Simulation summary

At the LDA level, Bi₂Sb₄Te₅Se (P3m1, no. 156) (remark: doubtful: it includes the strain energy of another functional's geometry) shows an energy of mixing from Bi6Te5Se and Sb6Te5Se in the P3m1 structure of 7.338 meV/atom.